Calculations on an In atom (bonded to 6 O; 3.74 Å from the defect) at an O vacancy (charge +2; the missing O was bonded to 2 In and 2 Zn; nearest metals In at 2.0 Å, Zn at 2.5 Å, In at 2.6 Å, Zn at 3.1 Å and Zn at 3.3 Å) in amorphous InGaZnO4 of low density (5.53 g/cm³) with r2SCAN (remark: not checked against measurements; a learned potential made the glass; includes a lasting rearrangement of the glass; without the cell's charged background, about 0.2 eV higher per unit of positive charge; with the core hole its sign may differ) yield an initial-state In 1s core-level shift (CLS) from the mean In binding energy in the defect-free film of 0.08 eV and an In 1s binding energy shift in the initial-state approximation, relative to the same atom without the defect of 0.32 eV.